a learned potential (on structures that it relaxed and DFT didn't) gives LiFeO₂ (space group Fd3̄m) (ion: Li, by: vacancy, directions: 1) a migration barrier for Li by vacancies along the easiest path, by a learned potential of 0.26 eV.

a learned potential (on structures that it relaxed and DFT didn't) predicts that LiBaLaWO₆ (space group Pc) (ion: Li, by: vacancy, directions: 1) has a migration barrier for Li by vacancies along the easiest path, by a learned potential of 3.00 eV.